Calculated properties

hybrid DFT (HSE06) run on Ga2O3 (C2/c) finished: formation energy = -1.9 eV/atom; vs expt.: Ga2O3 (C2/m): formation enthalpy = -1080 kJ/mol (298 K)
DFT (r2SCAN) run on Ti₃Ge₂C₂ (R3̄m) finished: formation energy = -0.7 eV/atom
RPBE run on WTa(110) (Fd3̄m) finished: H adsorption energy (RPBE) = -0.79 eV
DFT (r2SCAN) run on BeCd₂BaO₄(102) (I4̄2m) finished: E_surf = 0.8 J/m^2
DFT (r2SCAN) run on DyNbO₄ (dysprosium niobate) (I4₁/a) finished: average volume per atom = 12 Å^3/atom
hybrid DFT (HSE06) run on Al₂FeAc₃O₉ (P3̄m1) finished: theoretical smallest direct band-gap energy Eg,dir = 3.69 eV, density ρ = 8.80 g/cm3, signed distance to the hull of all other phases (positive above) = 12 meV/atom
hybrid DFT (HSE06) run on 1T-GeS2 (P-3m1) finished: theoretical smallest direct band-gap energy Eg,dir = 2.03 eV, theoretical electronic band gap Eg with SOC included = 1.44 eV; vs expt.: GeS2 (amorphous, glass): optical gap = 3.2 eV (approximate)
DFT (r2SCAN) run on breithauptite (nickel antimonide) finished: rms Fermi velocity = 8.15 10⁵ m/s, intraband plasma frequency for a-axis polarisation = 6.56 eV, plasma frequency ωp along b = 6.56 eV, c-axis plasma energy ħω_p = 6.26 eV
DFT (r2SCAN) run on Ir₇Ta (P3̄m1), spin-unpolarized finished: density ρ = 21.81 g/cm3, energy of cohesion = 7.57 eV/atom, DOS at EF = 0.711 per eV per atom
DFT (r2SCAN) run on NiCoSi₄ (P4/mmm), interstitial hydrogen atom (Hᵢ) finished: single-atom hydrogen binding energy in the host = -1.16 eV, relaxation volume Ω_rel of an interstitial hydrogen atom = 2.3 Å³, change in total cell magnetisation on addition of one hydrogen atom = 0.00 μ_B
DFT (r2SCAN) run on Sc2CF (I41/amd) finished: B0 = 119 GPa
DFT (r2SCAN) run on CuScSi (Pnma) finished: B0 = 121 GPa